Computed values

Task: estimate the r2SCAN with HSE06 band edges result for Cl_{O} in ZnWO₄ (space group No. 13) (4g site at (0.24, 0.12, 0.6)).
Answer: (+/0) donor level below the conduction band 0.70 eV and (0/−) acceptor level below the conduction band 0.66 eV